DFT results

Compound, Space group, Functional, Result
monoclinic K3CrPu2Se6, No. 12, r2SCAN+rVV10, effective electron mass in the b direction 1.8 m_0; electron effective mass along a direction 7° from [100] 2.2 m_0; electron m* at 7° relative to the a–b plane normal 9.7 m_0
monoclinic CsTh2(PO4)3, No. 15, r2SCAN, electron effective mass along a direction 14° from [001] 20 m_0; effective electron mass in the b direction 35 m_0; effective mass of conduction electrons along a direction inclined 14° to the reciprocal lattice vector a* 50 m_0